Calculated properties

| Crystal | Space group | System | Method | Result |
|---|---|---|---|---|
| In5PSb4 | R3m, no. 160 | - | PET-OMat-S (machine-learned potential) | elastic constant C44 15.60 GPa; Poisson's ratio (Hill average) 0.301; Vickers hardness (empirical estimate) 2.765 GPa; longitudinal speed of sound in a polycrystal 3.494 km/s; transverse speed of sound in a polycrystal 1.866 km/s; elastic Debye temperature 190.7 K |
| SiGe | P6_3/mmc, no. 194 | uniaxially strained by -2.4% along [11-20] | PBEsol | lowest optical phonon at the zone centre (negative if imaginary) 57.86 cm⁻¹ |